Computed values

r²SCAN + T-matrix and Boltzmann transport gives $\mathrm{Au_{Hf}}$ in baddeleyite-type HfO$_{2}$ (charge state -3, off-site Au (interstitial–vacancy-like), free-carrier scattering neglected, defect concentration 1×10²⁰ cm⁻³, directionally averaged) (remark: this method missed its lab check on dopants that give free carriers; the defect's scattering is probably a little low; the host's anharmonic force constants fit less well than usual) a relative lowering of the 300 K lattice thermal conductivity of 38 % and an extra thermal resistivity at room temperature of 47 m K/kW.

optB86b-vdW on r²SCAN geometries predicts that Mn dissolved in RhSi (space group Pnma) (rich limits from the elemental reference phases or the onset of spontaneous vacancy formation, neglecting secondary compound phases) (remark: not checked against measurements) has an activation energy for interstitial diffusion at equilibrium under Rh-rich conditions, referenced to the most stable site of 2.77 eV and an activation energy for interstitial diffusion at equilibrium under Si-rich conditions, referenced to the most stable site of 3.98 eV.

HSE06 ΔSCF on r²SCAN+rVV10 geometries gives a surface Al atom (bonded to F and 3 N; 1.7 Å below the adsorbate-free surface's top heavy atom; one of 3 alike) beside intact adsorbed AlMe3 on AlN(0001), with three F for every four top Al atoms (coverage 1.00 per nm²) (remark: its lab check passed, but had no case like this; the slab has an unscreened polarization field; the slab's own field lowers the top's lines by roughly 0.55 eV against the substrate's; a bond of the surface opens) a ΔE$_{B}$(Al 2p3/2) relative to the substrate line of -0.31 eV.

HISS predicts that a vacancy on the Si site near the Al$_{2}$O$_{3}$-on-4H-SiC(0001) interface (Al$_{2}$O$_{3}$ on Si-face 4H-SiC(0001), interface 1, 5.9 Å deep in the 4H-SiC, site with 4 C neighbours) (remark: one site in one model; the same calculation in HSE06 missed its lab check) has an effective correlation energy U (negative for negative-U behavior), charge state -2 of 0.30 eV and an effective correlation energy U (negative for negative-U behavior), charge state -3 of 0.51 eV.

HSE06 hybrid DFT gives $\mathrm{F_{S}}$ in galena (PbS) (space group Fm-3m) a d$_{min}$(F–Pb), q = +1 of 2.57 Å and an off-centre displacement of the F atom at charge +1 of 0.72 Å.

rev-vdW-DF2 on r²SCAN+rVV10 geometries predicts that the reaction Si-Si + HBr → Si-Br + H-Si of one molecule with one Si-Si bond in amorphous SiOₓ with x = 1.75 (modelled as Si40O70) (at one 2.3 Å bond picked for a low product, with the attacked Si bonded to 3 O and 1 Si, and the leaving Si to 3 O and 1 Si at angles of 110°, 110° and 111° to the bond) (remark: barely checked against measurements; the glass is a bond-switching model; other bonds change too; probably about 0.2 eV too low, to judge by coupled cluster on molecules) has an E$_{TS}$ (vs. free gas + empty glass) of 2.35 eV and an activation energy relative to the molecule's lowest-energy state next to the bond of 1.20 eV.

LAK on r²SCAN geometries gives an O atom (bonded to 1 In, 1 Ga and 2 Zn; 1.98 Å from the defect) at an O vacancy (charge +2; the missing O was bonded to 2 In and 2 Zn; nearest metals Zn at 1.8 Å, Zn at 2.0 Å, In at 2.4 Å, In at 2.4 Å and Ga at 3.1 Å) in amorphous In-Ga-Zn oxide (In:Ga:Zn = 5:1:3) (remark: such values missed their lab check; a learned potential made the glass; includes a lasting rearrangement of the glass) an oxygen-17 quadrupolar coupling C_Q of -1.84 MHz.

PBEsol ΔSCF on r²SCAN+rVV10 geometries predicts that a Si atom (bonded to 4 H, and to 2 O of the surface) of intact adsorbed SiH4 on hydroxylated monoclinic ZrO2(-111), with 4.5 bridging OH per nm² (coverage 0.75 per nm²) (remark: its lab check passed, but had no case like this; a bond of the surface opens) has an E$_{B}$(Si 2p3/2) (adsorbate-free surface E$_{vac}$ = 0, calibrated to one experimental line) of 105.14 eV.

r²SCAN+rVV10 gives polar orthorhombic (Pca21) ZrO2 with Sn on 6.25% of the cation sites ((111) film at -2% biaxial strain, one quasi-random Zr30Sn2O64 cell, lowest unconstrained path found for polarization reversal in 32 formula units) a volume per cation site at the transition state of 33.28 Å³ and a theoretical band gap (at the transition state) of 4.27 eV.

r²SCAN+rVV10 gives the reaction Si-C + H2S → Si-SH + H-C of one molecule with one Si-C bond in amorphous organosilica (SiCOH) with a quarter of its siloxane linkages replaced by Si-CH$_{2}$-Si (represented by Si$_{32}$C$_{16}$O$_{48}$H$_{32}$) (attack on Si bonded to 2 O and 2 C, cleaving one 1.85 Å bond to C that carries 2 H and 2 Si, at 106°, 111° and 114° to that bond, site chosen for low TS energy) (remark: this method missed its lab check on reaction energies; the glass is a bond-switching model) a Δ$_{r}$G at 25 °C and gas partial pressures of 1 bar each of 0.93 eV, a Δ$_{r}$G at 400 °C and gas partial pressures of 1 bar each of 1.49 eV and a Δ$_{r}$G at 900 °C and gas partial pressures of 1 bar each of 2.19 eV.

HSE06 on r²SCAN+rVV10 geometries predicts that zinc blende AlN with C on 4.17% of the anion sites and O on 4.17% of the anion sites (no applied stress or strain, modeled with an Al$_{48}$C$_{2}$N$_{44}$O$_{2}$ cell) (remark: not checked against measurements) has a relative energy (wurtzite phase = 0) of 52.8 meV per formula unit.

r2SCAN meta-GGA predicts that the polar Pca2₁ phase of HfO$_{2}$ with 3.12 cat.% Al and 3.12 cat.% V (fully relaxed, one Hf$_{30}$AlVO$_{64}$ SQS, uniform switching through the tetragonal P4_2/nmc structure) (remark: the same calculation in r2SCAN+rVV10 missed its lab check; the tetragonal structure is distorted; real films switch at far lower fields) has an ideal coercive field from the steepest point of the switching energy profile, forward of 11.4 MV/cm and an E$_{c}$ (intrinsic, max. path slope, backward) of 12.3 MV/cm.

harmonic transition-state theory on rev-vdW-DF2 predicts that the reaction HN(CH3)2* → N(CH3)2* + H* on Al-terminated γ-TiAl(110) precovered with 8.8 C per nm² (1.37 nm² cell) (remark: this method missed its lab check on clean surfaces' barriers; the layer has a lower arrangement that the search missed; the surface itself rearranges; counts from the reactant's rearranged layer; may include a further rebuilding of the surface; the layer is metastable; any barrier to entering the layer is left out) has a log10 of the probability of reaction per impinging gas molecule at 300 °C, provided the layer does not block it of 0.0.

HSE06 on r²SCAN geometries gives an O atom (bonded to 2 Ga and 1 Zn; 3.43 Å from the defect) at interstitial H (charge -1; as H on metal; nearest metals Zn at 1.7 Å, In at 1.8 Å, Ga at 2.8 Å, Ga at 2.9 Å and Ga at 3.4 Å) in amorphous In-Ga-Zn oxide (In:Ga:Zn = 1:4:1) (remark: such values missed their lab check; a learned potential made the glass; usually not the lowest form at this charge) an oxygen-17 quadrupolar coupling C_Q of 5.45 MHz.

rev-vdW-DF2 predicts that an ordered monolayer of the thiol C6H6S (R-SH → RS* + H*, R = phenyl, H* on a surface anion) on bare (100) surface of MgO (remark: this kind of calculation missed its lab check; at one density or more, protons moved, so the layer isn't quite the equation's product) has a most favourable monolayer density in terms of energy per molecule (of 3.25, 3.79 and 4.55) of 3.25 molecules/nm².

r²SCAN with semicore states predicts that a Ga atom (bonded to 4 O at 1.81 to 1.85 Å) in amorphous InGaZnO_x (In/Ga/Zn molar ratio 2/3/1) (defect-free, melt-quenched sample 7) (remark: such values missed their lab check; a learned potential made the glass) has a C_Q (e²qQ/h) of ⁷¹Ga of 18.7 MHz.

HSE06 on r²SCAN geometries predicts that Bi interstitial in a-La$_{2}$O$_{3}$ (q = +5 e, Fermi level in mid-gap, arithmetic mean over the global-minimum sites of the cells) (remark: not checked against measurements; a learned potential made the glass; the glass settled further in some cells; charge or spin leaves the guest in some cells; this method may prefer other sites) has a solution energy referenced to the isolated Bi atom of 0.75 eV.

r²SCAN+rVV10 predicts that the reaction Ti(NMe2)4 → Ti(NMe2)3* + NMe2* (dissociative adsorption) on adsorbate-free RuO$_{2}$(110) (lateral cell area of 1.18 nm²) (remark: not checked against measurements; r2SCAN+rVV10's magnetism here may be an artefact) has a precursor-state adsorption energy before reaction (negative = bound) of -2.69 eV and an energy change from the separated reactants to the product, at the best site located of -5.73 eV.

r2SCAN meta-GGA gives Hf on Al's site next to Mg on Al's site in alpha-Al2O3 (space group R-3c) (charge 0) a Bader charge on a single O atom at 1.4 Å from the defect centre of -1.55 e, a Bader charge on a single O atom at 1.5 Å from the defect centre of -1.51 e, a Bader charge on a single O atom at 2.3 Å from the defect centre of -1.66 e, a Bader charge on a single O atom at 2.4 Å from the defect centre of -1.59 e, a Bader charge on a single O atom at 2.5 Å from the defect centre of -1.65 e and a Bader charge on a single O atom at 2.6 Å from the defect centre of -1.54 e.

dielectric-dependent range-separated hybrid r²SCAN predicts that Ru_Te defect in a free-standing 2H-MoTe$_{2}$ monolayer has a stable defect charge q (E$_{F}$ = midgap) of 0.00 e, a most positive stable charge state of 1 e and a most negative thermodynamically stable charge of -1 e.

r2SCAN meta-GGA gives $\mathrm{Ag_{Al}}$ in V$_{2}$AlC (space group P6$_{3}$/mmc) (remark: not checked against measurements) an Ag impurity formation energy, referenced to bulk Ag and bulk Al of 1.41 eV.

rev-vdW-DF2 gives the reaction Al(CH3CH(CH2)CH3)(acac)* → Al(acac)* + CH3CH(CH2)CH3* on Al/Cu-terminated θ-CuAl2(101) (acac: acetylacetonate) (remark: this method missed its lab check) a barrier height from the adsorbed reactant to the transition state of 1.06 eV.

optB88-vdW//rev-vdW-DF2 gives CH$_{3}$CH$_{2}$OH* → CH$_{3}$CH$_{2}$O* + H* on acac-precovered Ru(0001) (2.5 acac/nm²) (1.59 nm² cell, acac: acetylacetonate) (remark: the same calculation in rev-vdW-DF2 missed its lab check on clean surfaces' barriers; the barrier may be too high, as the path starts above the reactants' lowest state; any barrier to entering the layer is left out) a transition-state energy referenced to the vapor-phase reactant of -0.06 eV.

PW6B95-D3(BJ)//ωB97X-D3(BJ) gives the gas-phase oxidative addition Rh(MeCp) + CH4 → RhH(MeCp)(CH3) (remark: the same calculation in ωB97M-V missed its lab check on activation energies; DFT didn't confirm the whole path) an enthalpy of the transition state at 298 K relative to the separated reactants for step 2 of 2 on the triplet pathway of 27.9 kJ mol⁻¹.

r²SCAN with half a core hole gives an O atom (neighbours Zn at 2.04 Å (which has 5 O), In at 2.10 Å (5 O), In at 2.18 Å (5 O), In at 2.28 Å (5 O); 2.36 Å from the defect) at an O vacancy (charge +2; the missing O was bonded to 4 In; nearest metals In at 2.3 Å, In at 2.4 Å, In at 2.5 Å, In at 2.6 Å and Ga at 3.5 Å) in amorphous InGaZnO_x (In/Ga/Zn molar ratio 3/1/2) (spectrum broadened by 1 eV, photon energies calibrated using the experimental ZnO peak) (remark: not checked against measurements; a learned potential made the glass) an oxygen K-edge photoabsorption cross section at peak 1 of 5 of 1.09 Mb, a X-ray absorption cross-section σ at the 2nd of 5 O K-edge peaks of 0.83 Mb, an O K-edge XANES intensity at the top of peak 3 of 5 (as a cross section) of 0.85 Mb, an O K-edge absorption cross section at the 4th of 5 peaks of 0.60 Mb and an O K-edge absorption cross section at the 5th of 5 peaks of 0.55 Mb.

r²SCAN+rVV10 predicts that the etch step (*N)2SiF2 + HF(g) → (*N)SiF3 + *NH (HF breaking the Si-N back bond; once the site has reacted with 1 HF) on β-Si3N4(10-10) with 4.5 NH2 and 4.5 NH per nm² (1.32 nm² cell) has a shift in the cell's outward dipole moment in the adsorbed-product state, referenced to the surface before the step of -0.06 e Å.

PBEsol ΔSCF on r²SCAN+rVV10 geometries gives a surface Zn atom (bonded to 2 F and O, and to Cl of the adsorbate; 0.1 Å below the adsorbate-free surface's top heavy atom; one of 2 alike) beside reacted SiHCl3 (split into Cl2HSi (on O) and Cl (on Zn)) on fluorinated wurtzite ZnO(10-10) slab, 11.9 F per nm² (at a coverage of 0.75/nm²) (remark: its lab check passed, but had no case like this; the surface is metastable, as it has a lower form; its calibration, in a metal, may not carry over; other products may be lower) an E$_{B}$(Zn 2p3/2) (adsorbate-free surface E$_{vac}$ = 0, calibrated to one experimental line) of 1028.51 eV.

r2SCAN meta-GGA gives Rh on In's site in InAl3As4 (space group P-43m) (an ordered alloy) a d$_{min}$(Rh–As), q = +2 of 2.40 Å, an off-centre displacement of the Rh atom at charge +2 of 0.02 Å, a d$_{min}$(Rh–As), q = +1 of 2.41 Å, an off-centre displacement of the Rh atom at charge +1 of 0.06 Å, a d$_{min}$(Rh–As), q = -1 of 2.46 Å and an off-centre displacement of the Rh atom at charge -1 of 0.00 Å.

r2SCAN meta-GGA predicts that a Zn atom (bonded to 4 O; to 5 O without the defect; 2.61 Å from the defect) at interstitial H (charge -1; as a hydroxyl; nearest metals Zn at 2.5 Å, Zn at 2.6 Å, Zn at 2.6 Å, Zn at 2.6 Å and In at 2.7 Å) in amorphous InGaZnO_x (In/Ga/Zn molar ratio 1/1/2) (remark: not checked against measurements; a learned potential made the glass; it may ionize in a larger cell; metals trap two of the electrons, and in HSE06 such forms are almost never as stable as charge +1; includes a lasting rearrangement of the glass; without the cell's charged background, about 0.2 eV higher per unit of positive charge; with the core hole its sign may differ) has an initial-state zinc 1s core-electron binding energy minus its mean value in the film without defects of 0.02 eV and a Zn 1s binding energy shift without final-state effects, relative to the same atom in the absence of the defect of 0.10 eV.

DD-r²SCAN gives a substitutional vanadium impurity at the Ti site in tetragonal SrTiO$_{3}$ (net spin moment: 0 μB for charge +1, 1 μB for charge 0) (remark: depends on the cell's size; may include a distortion of the host itself; such values missed their lab check) a ΔE$_{rel}$ at q = +1, initial geometry q = 0 of 1.13 eV, a Huang–Rhys factor for lattice relaxation after the charge-state change 0 → +1, evaluated in charge state +1 of 24, an energy of the effective phonon mode at charge +1, 1D configuration coordinate for the +1/0 transition of 40 meV, a ΔE$_{rel}$ at q = 0, initial geometry q = +1 of 1.18 eV, a Huang–Rhys factor for lattice relaxation after the charge-state change +1 → 0, evaluated in charge state 0 of 28 and an energy of the effective phonon mode at charge 0, 1D configuration coordinate for the +1/0 transition of 35 meV.

HSE06 on r²SCAN geometries predicts that 3C-SiC:Be (F-43m, [Be] = 1.5×10²¹ cm⁻³, 3.12% of C sites) (neutral dopants in a periodic supercell, lattice constants fixed at the undoped r2SCAN values, -42m site symmetry, without SOC) (remark: not checked against measurements; another form is close in energy, and other methods may prefer it) has a theoretical doped-supercell band gap (filled to empty bands, sampled k-points) of 0.550 eV.

r2SCAN meta-GGA gives an O atom (bonded to 2 Ga; 2.93 Å from the defect) at an O vacancy (charge 0; the missing O was bonded to 3 Ga; nearest metals Ga at 1.4 Å, Ga at 1.6 Å, Ga at 2.0 Å, Zn at 3.4 Å and Ga at 3.5 Å) in amorphous Ga-Zn oxide (Ga:Zn = 2:1) (remark: such values missed their lab check; a learned potential made the glass) an oxygen-17 quadrupolar coupling C_Q of -6.11 MHz and a η (EFG) of 0.42.